orthorhombic PdSn(001) surface, d_slab = 12.6 Å; r²SCAN+SOC; vacuum work function: 4.25 eV